At the HSE06 level, Al on Zr's site next to Cl on O's site in monoclinic ZrO2 [P21/c] (charge -1, spin 1/2, on the O site with 3 Zr at a mean 2.09 Å, about C1 symmetry, nucleus: Zr with 7 O at 2.07 to 2.27 Å, 3.19 Å from the atom with the most spin) (remark: hardly checked against measurements for such a metal; much of the isotropic part may be the PAW potential's error; the isotropic part is numerically unsure by about 3 MHz; the orbital term is left out, and may be large; the isotropic part lacks core polarization) shows a smallest-magnitude principal value of the ⁹¹Zr hyperfine tensor of 17.6 MHz, an intermediate-magnitude principal value of the ⁹¹Zr hyperfine tensor of 35.4 MHz and a zirconium-91 principal hyperfine coupling (largest in magnitude) of 41.6 MHz.
At the HSE06 level, C on O's site next to Mg on Hf's site in HfZrO4 [Pc] (polar orthorhombic phase, Hf and Zr in alternate (001) planes, charge -1, spin 1/2, on the O site with 2 Hf and 1 Zr at a mean 2.11 Å, about C1 symmetry, nucleus: Zr with 6 O at 2.06 to 2.44 Å and 1 C at 2.31 Å, 2.31 Å from the atom with the most spin) (remark: the isotropic part is numerically unsure by about 3 MHz; the isotropic part lacks core polarization) shows a smallest-magnitude principal value of the ⁹¹Zr hyperfine tensor of -40.3 MHz, an intermediate-magnitude principal value of the ⁹¹Zr hyperfine tensor of -42.6 MHz and a zirconium-91 principal hyperfine coupling (largest in magnitude) of -54.4 MHz.